Calculated properties

When a short-circuited RuAl(110)/ZrO2(001)/RuAl(110) capacitor with a ferroelectric Pca2_1 film (8 cation planes thick, CsCl-type RuAl strained to fit the film, abrupt single-domain model, polarization counted from cubic fluorite, polarized from bottom to top, with one O moved from the film's outermost layer into the electrode at the top interface, one per 80 Å², neutral cell) is calculated with r2SCAN+rVV10 (remark: not checked against measurements), the distance between the vacant site and its nearest Zr neighbour in the relaxed structure is 1.60 Å, the distance between the vacant site and its nearest Ru neighbour in the relaxed structure is 2.40 Å, the distance between the vacant site and its nearest O neighbour in the relaxed structure is 1.95 Å, the nearest Ru distance from the moved O, relaxed geometry is 2.08 Å and the nearest Al distance from the moved O, relaxed geometry is 1.85 Å.